With MN15-L, we obtain for AlGaTe2 (space group P4/nmm) (2 + 2 superlattice) a density of states within about 0.4 eV of the Fermi level of 0.403 states/eV per atom. Calculations on VCuAl (space group P4/nmm) with WC yield a density of states within about 0.4 eV of the Fermi level of 0.588 states/eV per atom. With optB88-vdW, we obtain for La2FeIrPd2Sb4 (space group P4mm) (superlattice with 1/1 periodicity) a density of states within about 0.4 eV of the Fermi level of 0.643 states/eV per atom. Calculations on BaSrAg4Al2 (space group C2/m) (superlattice with 2/2 periodicity) with DFT (r2SCAN) yield a density of states within about 0.4 eV of the Fermi level of 0.532 states/eV per atom. Calculations on Zr4RuRh3 (space group Amm2) with MS0 yield a density of states within about 0.4 eV of the Fermi level of 0.451 states/eV per atom. Calculations on BaSrAu2P2 (space group I-4m2) (superlattice with 1/1 periodicity) with hybrid DFT (HSE06) yield a density of states within about 0.4 eV of the Fermi level of 0.134 states/eV per atom. Calculations on Nb2V2Pt (space group P2/m) (superlattice with 1/1 periodicity) with OFR2 yield a density of states within about 0.4 eV of the Fermi level of 1.151 states/eV per atom. Calculations on CdZn2BiSb (space group P3m1) (superlattice with 3/3 periodicity) with rSCAN yield a density of states within about 0.4 eV of the Fermi level of 0.268 states/eV per atom. Calculations on D022 NbPd3 (space group I4/mmm) with hybrid DFT (HSE06) yield a density of states within about 0.4 eV of the Fermi level of 0.354 states/eV per atom. Calculations on Nb6GeSb (space group P-4m2) (2 + 2 superlattice) with LAK yield a density of states within about 0.4 eV of the Fermi level of 0.840 states/eV per atom. Calculations on SrMg2CuIn (space group I4mm) with DFT (r2SCAN) yield a density of states within about 0.4 eV of the Fermi level of 0.573 states/eV per atom. Calculations on Cu3Au-type Ni3Sn with vdW-DF3-opt1 yield a density of states within about 0.4 eV of the Fermi level of 0.868 states/eV per atom. With optB88-vdW, we obtain for LaYN2 (space group P4/mmm) (superlattice with 1/1 periodicity) a density of states within about 0.4 eV of the Fermi level of 0.179 states/eV per atom. Calculations on WB2 (space group R-3m) with DFT (PBEsol) yield a density of states within about 0.4 eV of the Fermi level of 0.276 states/eV per atom. Calculations on GeScBiS2Te2 (space group Imm2) (superlattice with 3/3 periodicity) with DFT (r2SCAN) yield a density of states within about 0.4 eV of the Fermi level of 0.103 states/eV per atom. With HISS, we obtain for IrRhGe2 (space group Pmc21) (superlattice with 1/1 periodicity) a density of states within about 0.4 eV of the Fermi level of 0.359 states/eV per atom. With LAK, we obtain for Au2Zn3Cu3 (space group Pmmm) (1 + 1 superlattice) a density of states within about 0.4 eV of the Fermi level of 0.274 states/eV per atom. Calculations on FeCo2Zn (space group Fm-3m) with PBEsol+SOC yield a density of states within about 0.4 eV of the Fermi level of 0.756 states/eV per atom, a largest spin moment on one atom of 2.581 μB and a largest orbital moment on one atom, in size of 0.050 μB. With N12, we obtain for Mo2RhCo (space group I4/mmm) a density of states within about 0.4 eV of the Fermi level of 0.750 states/eV per atom. Calculations on Hf2Zr4Pt3Rh3 (space group Pmmn) (superlattice with 2/2 periodicity) with DFT (PBEsol) yield a density of states within about 0.4 eV of the Fermi level of 0.550 states/eV per atom. With r2SCAN+D3(BJ), we obtain for NbPt3 (space group I4/mmm) a density of states within about 0.4 eV of the Fermi level of 0.503 states/eV per atom. Calculations on MgRu2CoC (space group P4/mmm) with DFT (PBEsol) yield a density of states within about 0.4 eV of the Fermi level of 1.030 states/eV per atom. Calculations on LaNiCuSi2 (space group P4/nmm) with DFT (r2SCAN) yield a density of states within about 0.4 eV of the Fermi level of 0.386 states/eV per atom. Calculations on Y2SnGe (space group Amm2) (superlattice with 1/1 periodicity) with r2SCAN+D3(BJ) yield a density of states within about 0.4 eV of the Fermi level of 0.484 states/eV per atom.